First-principles data

Q: What does GGA-PBE give for the yttria (0001) surface (R-3c) (10.1 Å thick)?
A: The average nearest-neighbor distance is 2.175 Å, the slab thickness between the outermost nuclei is 8.697 Å and the shortest interatomic distance is 2.069 Å.